Calculated properties

ordered Hf0.5Zr0.5O2 (Pc), defect pair of yttrium at the zirconium position and the hydrogen interstitial (Y(Zr)–H(i)), polar orthorhombic phase, Hf and Zr in alternate (001) planes, charge -1, spin 1/2, about C1 symmetry, nucleus: Zr with 7 O at 2.11 to 2.28 Å and 1 H at 2.50 Å, with the most spin / DD-PBE0 on HSE06 geometries (remark: hardly checked against measurements for such a metal; this charge is never the stable one; much of the isotropic part may be the PAW potential's error; the isotropic part is numerically unsure by about 3 MHz; the orbital term is left out, and may be large; the isotropic part lacks core polarization) / isotropic ⁹¹Zr HFCC 50.5 MHz
monoclinic zirconium(IV) oxide (P21/c), calcium at the zirconium position (CaZr), charge -1, spin 1/2, about C1 symmetry, nucleus: Zr with 7 O at 2.05 to 2.26 Å, 4.77 Å from the atom with the most spin / DD-PBE0 on HSE06 geometries (remark: this charge is never the stable one; the isotropic part is numerically unsure by about 3 MHz; the isotropic part lacks core polarization) / isotropic ⁹¹Zr HFCC -1.24 MHz